DFT results

AgFO$_{2}$Ti perovskite / r2SCAN meta-GGA / calculated band gap: 1.6 eV
tetragonal BiKO$_{6}$Ti$_{2}$ (P4mm, no. 99) / r2SCAN meta-GGA / density: 6.15 g/cm³ / cohesive energy: 5.57 eV/atom [lab value: K0.5Bi0.5TiO3 (alloy, tetragonal, P4mm): density = 5.77 g/cm³ (ceramic, 298 K, X-ray density, powder XRD Rietveld)]